| Formula | Case | Method | Remark | ¹¹⁵In quadrupolar coupling constant C_Q [MHz] |
|---|---|---|---|---|
| amorphous InGaZnO4 of low density (5.24 g/cm³) | In atom (bonded to 5 O at 2.05 to 2.23 Å), defect-free, quenched sample 8 | r²SCAN with semicore states | such values missed their lab check, which had only other elements; a learned potential made the glass | 270 |